Computed values

CaBi4O9 (space group P2/c), O vacancy, site 2f at 0.5 0.43 0.25 by r2SCAN with HSE06 band edges (remark: further charges may be stable; From another starting structure this defect rearranged the whole cell, so a lower form exists, its energies are upper limits, and its levels may be wrong) -> zero-phonon line energy E_ZPL for capture of a hole by the defect with charge -1 1.56 eV, Franck–Condon relaxation energy on hole trapping by the -1 charge state 0.72 eV, ⟨ħω⟩ (h⁺ capture, initial q = -1) 51 meV, lower-bound Huang-Rhys factor for capture of a hole by the defect with charge -1 14.0, classical energy barrier for hole capture by multiphonon emission at charge -1 0.25 eV, emission peak energy for radiative hole capture in charge state -1 0.84 eV
tetragonal AlBaFO4Sr2 (space group I4/mcm), V_Al defect by r2SCAN with HSE06 band edges -> no-phonon line energy for electron trapping by the defect in charge state -2 3.59 eV, Franck–Condon shift for electron capture at charge -2 1.14 eV, mean energy of the phonons coupled to electron capture by a center of charge -2 45 meV, Huang–Rhys factor (lower bound) for electron capture in the -2 charge state 25.5, configuration-coordinate crossing-point barrier for electron capture by the -2 charge state 1.31 eV, emission maximum assuming radiative electron capture by a center of charge -2 2.45 eV
triclinic Ga7InO12 (space group P-1), In_i defect by r2SCAN with HSE06 band edges (remark: further charges may be stable) -> number of unpaired electrons per defect of charge +3 0.00, number of unpaired electrons per defect of charge +2 1, number of unpaired electrons per defect of charge +1 0.00
c-Zr3N4 (space group I-43d), (100) surface, ending in half a plane of Zr over 2 N by r2SCAN meta-GGA -> isotropic surface stress f (tensile positive) 3.0 N/m
tetragonal GdOSn (space group P4/nmm), (1 0 1) slab, Sn-terminated, with O beneath by r2SCAN meta-GGA -> vacuum work function 3.90 eV
normal spinel Mg2O4Ti (space group Fd-3m), Nb_Ti defect by HSE06 hybrid DFT -> (+/0) thermodynamic transition level above the valence band edge 4.80 eV, (+/0) thermodynamic transition level below the conduction band edge 1.50 eV, (0/-) thermodynamic transition level above the valence band edge 5.88 eV, (0/-) thermodynamic transition level below the conduction band edge 0.42 eV
arsenopyrite-type RuSSb, P_S defect by r2SCAN with HSE06 band edges -> (0/-) thermodynamic transition level above the valence band edge 0.05 eV, (0/-) thermodynamic transition level below the conduction band edge 1.49 eV
monoclinic Ge2HfO7Sr (space group C2), (1 0 0) slab, GeO-terminated, with O beneath, from the bulk band edges by HSE06 hybrid DFT -> EA 3.25 eV
monoclinic Al2Se3 (space group Cc), Ti_Al defect, Wyckoff position 4a at (0.03, 0.25, 0.5), chemical potentials most favourable to the defect by r2SCAN+rVV10 with HSE06 band edges -> midgap formation energy 1.18 eV
rhombohedral CdIn4P4Se (space group R3m), V_Cd defect by HSE06 hybrid DFT -> (-/2-) thermodynamic transition level above the valence band edge 0.75 eV, (-/2-) thermodynamic transition level below the conduction band edge 0.49 eV
orthorhombic Ca4MgN6Si2 (space group Fddd), V_Si defect by HSE06 hybrid DFT -> (2+/+) thermodynamic transition level above the valence band edge 1.24 eV, (2+/+) thermodynamic transition level below the conduction band edge 2.41 eV, (+/0) thermodynamic transition level above the valence band edge 1.64 eV, (+/0) thermodynamic transition level below the conduction band edge 2.00 eV, (0/-) thermodynamic transition level above the valence band edge 2.12 eV, (0/-) thermodynamic transition level below the conduction band edge 1.53 eV
monoclinic C10H8Dy2N4O14S (space group C2/c), F_O defect, Wyckoff position 8f (0.24, 0.4, 0.68), chemical potentials set by the host's decomposition products by r2SCAN+rVV10 with HSE06 band edges (remark: further charges may be stable) -> midgap formation energy 1.01 eV
hexagonal Si2Y (space group P6/mmm), dilute solid solution of selenium by r2SCAN meta-GGA (remark: it replaces Si) -> dissolution energy at saturation 2.43 eV, solute-induced volume change 14.5 Å³ per solute atom, strongest solute–vacancy binding energy among neighboring sites 1.24 eV
rocksalt CaS (space group Fm-3m), Ca_i defect by HSE06 hybrid DFT (remark: further charges may be stable) -> (2+/+) thermodynamic transition level above the valence band edge 3.21 eV, (2+/+) thermodynamic transition level below the conduction band edge 0.20 eV, (+/0) thermodynamic transition level above the valence band edge 3.37 eV, (+/0) thermodynamic transition level below the conduction band edge 0.05 eV
HfO2, Mg migration by the vacancy mechanism, monoclinic, on Hf's site, paired with a vacancy of Hf, charge -6 by r2SCAN meta-GGA (remark: The guest and the vacancy have formal charges of one sign, so they may repel, and be kept together only by the definition; this method missed its lab check) -> ΔEm ([0 0 1] direction) 2.11 eV
tetragonal Al8Cr4Nd (space group I4/mmm), (1 1 0) slab, terminated by 2 Cr, with 2 Al beneath by r2SCAN meta-GGA -> vacuum work function 4.07 eV
chalcopyrite Sb2SiZn, Al_Zn defect, Δμ at the growth limit of lowest defect ΔHf by r2SCAN+rVV10 with HSE06 band edges -> midgap formation energy 0.80 eV
GaAlSe3 (space group Cc), (010) surface, ending in half a plane of Ga2Se2 over AlSe2 by r2SCAN+rVV10 -> isotropic surface stress f (tensile positive) 0.2 N/m
orthorhombic O7TaY3 (space group Cmcm), V_O defect, 16h site at (0.2, 0.38, 0.53) by r2SCAN with HSE06 band edges (remark: The perfect crystal gains by a distortion that a defect or a carrier set off in another calculation, so it is probably unstable at 0 K, and these numbers are for the undistorted form) -> number of unpaired electrons per defect of charge +2 0.00, number of unpaired electrons per defect of charge 0 0.00, number of unpaired electrons per defect of charge -1 1, number of unpaired electrons per defect of charge -2 0.00
tetragonal CdCl5Cs3 (space group I4/mcm), (1 0 1) slab, terminated by half a plane of Cl, with Cs beneath by r2SCAN+rVV10 -> E_surf 0.24 J m⁻²
Y3CuGeSe7 (space group P63), Ge on Y's site, in the growth that favours it most by r2SCAN with HSE06 band edges (remark: further charges may be stable) -> midgap formation energy 0.69 eV
trigonal AgGaP2Se6 (space group P-31c), Sb_Se defect by r2SCAN+rVV10 with HSE06 band edges -> number of unpaired electrons per defect of charge +1 0.00, number of unpaired electrons per defect of charge 0 1, number of unpaired electrons per defect of charge -1 0.00
OZn, N_O–Na_Zn center by r2SCAN meta-GGA (remark: a level of Na_Zn may be missing) -> pair binding energy (N_O^× + Na_Zn′ → (N_O–Na_Zn)′, positive if bound) 0.20 eV
4H-CSi, C_Si–N_i center by r2SCAN meta-GGA (remark: C_Si–N_i(-1) can rearrange into a lower defect; C_Si–N_i can rearrange into a lower defect; N_i can rearrange into a lower defect) -> pair binding energy (C_Si^× + N_i′ → (C_Si–N_i)′, positive if bound) 1.78 eV
orthorhombic CsCaI3 (space group Pnma), (100) surface, ending in 2 I over Cs by r2SCAN+rVV10 -> I surface-atom displacement along the outward normal, referenced to the slab center -0.10 Å
monoclinic AgHfO5P (space group C2/c), (1 1 -1) slab, Ag-terminated, with 2 O beneath, from the bulk band edges by HSE06 hybrid DFT -> ionization potential 7.86 eV
monoclinic LiO2Pr (space group P21/c), (0 0 1) slab, O-terminated, with LiPrO beneath, from the bulk band edges by HSE06 hybrid DFT (remark: 4f levels left out) -> EA 1.37 eV
bulk 2H-S2W (space group P63/mmc), interstitial N diffusion, net charge 0, unpaired electrons: 1 by HSE06 hybrid DFT -> ΔEm for migration in the (0 0 1) plane 2.70 eV
rocksalt SSr (space group Fm-3m), V_Sr defect by r2SCAN+rVV10 with HSE06 band edges -> number of unpaired electrons per defect of charge +2 0.00, number of unpaired electrons per defect of charge -1 1, number of unpaired electrons per defect of charge -2 0.00
hexagonal Al9Co2Eu (space group P6/mmm), (0001) slab, EuCo2Al3-terminated, with 6 Al beneath by r2SCAN meta-GGA -> vacuum work function 4.19 eV
C7H14Ag2N4S2 (space group P-1) by r2SCAN+rVV10 -> formation energy per atom -0.09 eV per atom
tetragonal HgMg2S4Zn (space group I-42m), V_Hg defect by r2SCAN with HSE06 band edges -> full width at half maximum of the emission band at 300 K for electron capture at charge -1 0.42 eV